LiAgCu (P3m1) by SevenNet-l3i5 (machine-learned potential) -> shear modulus (Hill average) 22.44 GPa, Young's modulus (Hill average) 60.92 GPa, elastic constant C11 127.5 GPa, elastic constant C12 67.26 GPa, elastic constant C13 41.35 GPa, elastic constant C33 99.83 GPa
Al3InS6 (Cm), biaxially strained by +2% in the (001) plane by DFT (PBEsol) -> lowest optical phonon at the zone centre (negative if imaginary) 60.44 cm⁻¹, mean electronic relative permittivity 4.486, long-wavelength refractive index (mean over directions) 2.118